Simulation summary

Formula; Space group; System; Theory; Remark; Result
BaZnBiAs; I4/mmm; -; r²SCAN; -; K_0 44 GPa
monoclinic Ba2Sn3S8; Pc; -; HSE06; -; E_f -1.0 eV/atom
γ-LiFeO2; I41/amd; (110) surface, sites: 1; RPA, on RPBE's structures; relaxed again to a c axis 6% longer than its try's; RPA adsorption energy of H2O -1.22 eV
Ra2TmInSe5; Cmc21; -; r²SCAN+rVV10; 4f moments left out; magnetic moment 0.0 μB per atom
orthorhombic NaPaO3; Pnma; (010) surface; r²SCAN+rVV10; -; E_surf 1.2 J/m^2
orthorhombic CuW23N48; C222; -; r²SCAN; -; magnetic moment 0.1 μB per atom
orthorhombic lanthanum indate; Pnma; -; HSE06; -; calculated min. direct gap 4.38 eV
tetragonal ordered LiSn0.5Si0.5S2; I-42m; -; the study of doping limits (r²SCAN, against HSE06's band edges); -; E_C − E_F at the n-type doping limit 1.19 eV
triclinic Hf15NbO32; P1; -; r²SCAN; the magnetic order is undecided; magnetic moment 0.0 μB per atom
orthorhombic Zr4ZnGa3; Pmm2; (001) surface; the study of adsorption in HSE06 (starting from r²SCAN's structures); on one of two sides that nearly tie; "HSE06 adsorption energy of H -0.72 eV; HSE06 adsorption energy difference ΔE_H* − ΔE_N* 1.19 eV"
Nd2Ru2O7; Fd-3m; (211) surface; r²SCAN; may be polar; E_surf 1.6 J/m^2
cubic Ca4Cd3Pb; Im-3m; -; r²SCAN+rVV10; -; "calculated density 5.30 g/cm³; energy relative to competing phases 10 meV atom⁻¹; E_coh 2.48 eV/atom; DOS at E_F 0.30 per eV per atom"